Computed values

According to transition-state theory on PBEsol with r2SCAN+rVV10's prefactor, a single Rh adatom on Pt(100) (remark: the same calculation in r2SCAN+rVV10 missed its lab check on barriers; functionals disagree on its spin; the prefactor is assumed, and may be tenfold off) has a per-path rate constant for adatom exchange with a surface atom at 25 °C of 12000 s⁻¹, a per-path rate constant for adatom exchange with a surface atom at 100 °C of 590000 s⁻¹, a per-path rate constant for adatom exchange with a surface atom at 250 °C of 5.1e+07 s⁻¹ and a per-path rate constant for adatom exchange with a surface atom at 400 °C of 6e+08 s⁻¹.
At the transition-state theory on RPBE with r2SCAN+rVV10's prefactor level, an isolated nickel adatom on the (111) surface of gold subjected to 3% tensile biaxial strain (remark: not checked against measurements; functionals disagree on its spin; the prefactor is assumed, and may be tenfold off) shows a per-path rate constant for adatom exchange with a surface atom at 25 °C of 9e+10 s⁻¹ and a per-path rate constant for adatom exchange with a surface atom at 100 °C of 1.9e+11 s⁻¹.
At the transition-state theory on PBEsol with r2SCAN+rVV10's prefactor level, an individual Si atom on the (100) surface of W (remark: the same calculation in r2SCAN+rVV10 missed its lab check on barriers; the prefactor is assumed, and may be tenfold off) shows a per-path rate constant for adatom exchange with a surface atom at 25 °C of 8.9e-25 s⁻¹, a per-path rate constant for adatom exchange with a surface atom at 100 °C of 2.5e-17 s⁻¹, a per-path rate constant for adatom exchange with a surface atom at 250 °C of 7.5e-09 s⁻¹ and a per-path rate constant for adatom exchange with a surface atom at 400 °C of 0.00038 s⁻¹.
According to transition-state theory on r2SCAN+rVV10, an isolated Co adatom on Al(111) with 25% Mn in the top layer (remark: not checked against measurements; the adatom is metastable, as it's lower once it enters or rearranges the surface; the adatom is partly embedded, or the surface buckles under it; functionals disagree on its spin; the added element's arrangement is assumed; the prefactor is assumed, and may be tenfold off) has a per-path rate constant for adatom exchange with a surface atom at 25 °C of 4.5e+09 s⁻¹, a per-path rate constant for adatom exchange with a surface atom at 100 °C of 2.4e+10 s⁻¹, a per-path rate constant for adatom exchange with a surface atom at 250 °C of 1.8e+11 s⁻¹ and a per-path rate constant for adatom exchange with a surface atom at 400 °C of 5.7e+11 s⁻¹.
According to transition-state theory on r2SCAN+rVV10, a single Cr adatom on Cu(110) (remark: this method missed its lab check on barriers; the prefactor is assumed, and may be tenfold off) has a per-path rate constant for adatom exchange with a surface atom at 25 °C of 7.9e+06 s⁻¹, a per-path rate constant for adatom exchange with a surface atom at 100 °C of 9.7e+07 s⁻¹, a per-path rate constant for adatom exchange with a surface atom at 250 °C of 1.7e+09 s⁻¹ and a per-path rate constant for adatom exchange with a surface atom at 400 °C of 8.2e+09 s⁻¹.
According to transition-state theory on RPBE with r2SCAN+rVV10's prefactor, an individual Mn atom on the (110) surface of Ag (remark: the same calculation in r2SCAN+rVV10 missed its lab check on barriers; the prefactor is assumed, and may be tenfold off) has a per-path rate constant for adatom exchange with a surface atom at 25 °C of 2.6e+10 s⁻¹ and a per-path rate constant for adatom exchange with a surface atom at 100 °C of 6.2e+10 s⁻¹.
According to transition-state theory on RPBE, an individual tungsten adatom on a two-monolayer pseudomorphic copper film on Ru(0001) (remark: not checked against measurements; the adatom is metastable, as it's lower once it enters or rearranges the surface; it's partly embedded in the top layer; functionals disagree on its spin; the added element's arrangement is assumed; the prefactor is assumed, and may be tenfold off) has a per-path rate constant for adatom exchange with a surface atom at 25 °C of 5.9e+08 s⁻¹, a per-path rate constant for adatom exchange with a surface atom at 100 °C of 4.7e+09 s⁻¹, a per-path rate constant for adatom exchange with a surface atom at 250 °C of 5.6e+10 s⁻¹ and a per-path rate constant for adatom exchange with a surface atom at 400 °C of 2.3e+11 s⁻¹.